First-principles data

r²SCAN gives SrNi$_2$ZnF$_8$ (Cmmm, #65) a net spin moment of 0.33 μB/atom.
r²SCAN gives In substituting for Sb in Sc6Sb2P (P-62m) (16.7% In) a unit-cell edge length a of 7.619 Å, a length of lattice vector c of 3.872 Å, an average distance from the dopant site to its 9 nearest neighbors of 3.033 Å and a change in cell volume per atom of 0.324 %.
PBEsol gives NbRhCoGa (110) (F$\bar{4}$3m, #216) (d$_{slab}$ = 10.7 Å) a density of states N(E) averaged over approximately E$_F$ ± 0.2 eV of 0.734 states/eV per atom, a spin polarization near the Fermi level of 15.22 % and a maximum site-projected spin moment of 1.092 μ_B.
HSE06 gives MoSi2-type Au$_2$Al (100) (d$_{slab}$ = 10.0 Å) a work function Φ of 4.55 eV.